crystal, system, method, remark, result
bare Mo(110), "Cl atom (bonded to Mo, and to 3 Mo of the surface) of intact adsorbed MoO2Cl2, coverage 0.89 per nm²", PBEsol ΔSCF on r2SCAN+rVV10 geometries, "its lab check passed, but had no case like this; partly dissociated, with a bond stretched by over 18%; at best metastable, as a reacted form is lower", Cl 2p3/2 core-level binding energy relative to E_F (calibrated against one experimental peak) 199.56 eV
hydroxylated m-HfO₂(1̄11) with terminal and bridging OH coverages of 2.3 and 2.3 nm⁻², "Cl atom (bonded to Hf; one of 2 alike) of intact adsorbed HfCl4, surface concentration Γ = 0.76 nm⁻²", PBEsol ΔSCF on r2SCAN+rVV10 geometries, "its lab check passed, but had no case like this; partly dissociated, with a bond stretched by over 18%; at best metastable, as a reacted form is lower; a bond of the surface opens", Cl 2p3/2 XPS binding energy referred to the vacuum level of the surface before adsorption and calibrated to a single measured peak 203.23 eV
bare amorphous InGaZnO4, "Cl atom (bonded to B, and to Ga of the surface) of intact adsorbed BCl3, coverage 0.86 per nm²", r2SCAN ΔSCF on r2SCAN+rVV10 geometries, "its lab check passed, but had no case like this; one small patch, and a learned potential made the glass; partly dissociated, with a bond stretched by over 18%; at best metastable, as a reacted form is lower", Cl 2p3/2 XPS binding energy referred to the vacuum level of the surface before adsorption and calibrated to a single measured peak 205.24 eV
Ru(0001) with a quarter monolayer of atomic oxygen adsorbed at hcp hollows in a (2×2) arrangement, "Cl atom (bonded to Mo; one of 2 alike) of intact adsorbed MoOCl4, surface concentration Γ = 0.99 nm⁻²", r2SCAN ΔSCF on r2SCAN+rVV10 geometries, "its lab check passed, but had no case like this; at best metastable, as a reacted form is lower", Cl 2p3/2 core-level binding energy relative to E_F (calibrated against one experimental peak) 197.50 eV
"dried amorphous SiO2, with strained, exposed Si and 1.4 free OH per nm²", "Cl atom (bonded to Al, and to Si of the surface) of intact adsorbed AlMe2Cl, coverage 0.69 per nm²", r2SCAN ΔSCF on r2SCAN+rVV10 geometries, "its lab check passed, but had no case like this; one small patch, and a learned potential made the glass; the surface is metastable, as it has a lower form; at best metastable, as a reacted form is lower", Cl 2p3/2 XPS binding energy referred to the vacuum level of the surface before adsorption and calibrated to a single measured peak 206.45 eV
hydroxylated α-Al₂O₃(0001) termination with 15.3 μ-OH/nm², "Cl atom (in AlClHO; bonded to Al; accepting an H bond from O) of the adsorbed product of the step O-AlCl2* + H2O → O-AlCl(OH)* + HCl (earlier: AlCl3 monomer binds at O-H and loses Cl as HCl), surface concentration Γ = 0.73 nm⁻²", PBEsol ΔSCF on r2SCAN+rVV10 geometries, "its lab check passed, but had no case like this; the product may have lower forms", Cl 2p3/2 XPS binding energy referred to the vacuum level of the surface before adsorption and calibrated to a single measured peak 202.51 eV
H-covered Si(100)-p(2×1) with all dimers doubly occupied (one H per dimer Si), "Cl atom (bonded to Ta; Cl-Ta 2.32 Å; one of 4 alike) of intact adsorbed TaCl5, surface concentration Γ = 0.85 nm⁻²", PBEsol ΔSCF on r2SCAN+rVV10 geometries, "its lab check passed, but had no case like this", Cl 2p3/2 XPS binding energy referred to the vacuum level of the surface before adsorption and calibrated to a single measured peak 203.80 eV
bare Ir(111), "Cl atom (bonded to 3 Ir of the surface) of reacted Si2Cl6 (split into Cl2Si (on Ir), Cl3Si (on Ir) and Cl (on Ir)), coverage 0.98 per nm²", PBEsol ΔSCF on r2SCAN+rVV10 geometries, "its lab check passed, but had no case like this; other products may be lower", Cl 2p3/2 core-level binding energy relative to E_F (calibrated against one experimental peak) 198.85 eV